## InGaZnO4 (amorphous, low density, 5.24 g/cm³), O vacancy (charge +1; the missing O was bonded to 1 Ga and 2 Zn; nearest metals Ga at 1.8 Å, Zn at 2.0 Å, Zn at 2.2 Å, Zn at 3.0 Å and Ga at 3.6 Å)
LAK on r²SCAN geometries results
remark: not checked against measurements; a learned potential made the glass; this form is never the stable one in HSE06
standard deviation of the complete electron paramagnetic resonance line shape from hyperfine coupling to indium, gallium and hydrogen nuclei: 54.5 mT
residual In, Ga and H hyperfine-induced ESR width without the dominant nucleus (SD of the full spectrum about its centre): 7.5 mT
effective fraction of the ~170-atom cell over which the spin is delocalised (participation ratio): 0.047